Simulation summary

When Cd3Al2GaBi3Te3 [Cm] is calculated with DFT (r2SCAN), the mass density is 6.058 g/cm³, the average nearest-neighbor distance is 2.734 Å, the cell parameter a is 7.870 Å, the unit-cell parameter b is 13.63 Å, the length of lattice vector c is 7.961 Å and the conventional unit-cell parameter β is 109.3 °. When tin-site arsenic (AsSn) in Zr₅Sn₃Si [P6₃/mcm] (substituted fraction x = 1/12) is calculated with DFT (PBEsol), the substitution energy is -0.77 eV. We ran hybrid DFT (HSE06) on a (100)-oriented Ba₃Al₂Sn₂ surface [Immm] (film 9.1 angstroms in thickness) and found that its electron work function is 2.88 eV. When a (110) slab of FeSi (iron monosilicide) (≈14-Å-thick layer) is calculated with DFT-LDA, the density of electronic states g(E) within roughly 0.2 eV on either side of the Fermi level is 0.411 states/eV per atom. When a sheet of InCrS3 [Cmc21] (2 layers) is calculated with rVV10, the calculated bandgap energy is 1.04 eV. We ran DFT (r2SCAN) on Na₂CdSnTe₄ [I-4] and found that its cell parameter a is 7.243 Å and its length of lattice vector c is 11.69 Å. We ran hybrid DFT (HSE06) on a (11-20)-oriented AgZnGa surface [P3m1] (film 7.3 angstroms in thickness) and found that its density of electronic states g(E) within roughly 0.2 eV on either side of the Fermi level is 0.330 states/eV per atom. When the (110) surface of ScAuZnAl [F-43m] (11.4 Å film) is calculated with hybrid DFT (HSE06), the density of electronic states g(E) within roughly 0.2 eV on either side of the Fermi level is 0.289 states/eV per atom.